Calculated properties

r2SCAN run on c-BAs, antisite As on the B sublattice paired with a Be atom occupying a B lattice site (As_B–Be_B), charge state -1 (remark: such values missed their lab check, which had only other elements; one k-point can split like atoms by about 0.3 eV) finished: initial-state EB(defective) − EB(pristine) for B 1s, averaged over 2 atoms 3.8 Å from the defect center = -0.38 eV, average initial-state B 1s core-level shift (CLS, binding-energy scale) from pristine bulk for 2 atoms in the shell 4.5 Å from the defect center, lower in value of the shell's 2 environments = -0.38 eV, initial-state ΔEB(B 1s) w.r.t. perfect crystal (avg. of 2 atoms at r = 4.5 Å from defect center, higher-valued of 2 site types at this r) = -0.15 eV, B 1s binding energy shift from the defect-free crystal in the initial-state approximation, for one atom 5.1 Å from the defect centre (lower value of 2 site types at this distance) = -0.40 eV, initial-state B 1s core-level shift (CLS, binding-energy scale) from pristine bulk for one atom in the shell 5.1 Å from the defect center, higher in value of the shell's 2 site classes = -0.17 eV